* Ni4Pd6Te (space group P4/mmm): DFT-r2SCAN (remark: the magnetic order is undecided) net moment 0.39 μB per atom
* Ti4Mn5NiGe2 (space group Amm2): DFT-r2SCAN net moment 0.40 μB per atom
* InMo3O3 (space group C2/m): DFT-r2SCAN net moment 0.00 μB per atom
* CaZnHf2N4 (space group R3m): DFT-r2SCAN net moment 0.00 μB per atom
* LiNiCr$_4$S$_8$ (space group F-43m, cubic): DFT-r2SCAN net moment 0.64 μB per atom
* CaYMnZrO6 (space group Cc): DFT-r2SCAN net moment 0.40 μB per atom
* AgGaNb$_2$S$_5$ (space group C2, monoclinic): r2SCAN+rVV10 net moment 0.00 μB per atom
* ordered Ta$_{0.5}$Nb$_{0.5}$O$_2$F (space group P1, triclinic): DFT-r2SCAN net moment 0.00 μB per atom